First-principles data

Calculations on a neutral titanium antisite on the ruthenium site (TiRu) (next to 4 Al, 1 Nb and 3 Ti) in monoclinic Ti₂NbRu₆Al₃ (C2/m, monoclinic) (24 atoms per supercell) with r2SCAN+D3(BJ)-ATM+SOC yield a density of states within about 0.4 eV of the Fermi level of 0.484 states/eV per atom.

Calculations on a (100) slab of tetragonal YBiV₂O₈ (I4̄m2, tetragonal) (7.2 Å slab) with DFT (PBEsol) yield an ionization potential of 7.23 eV.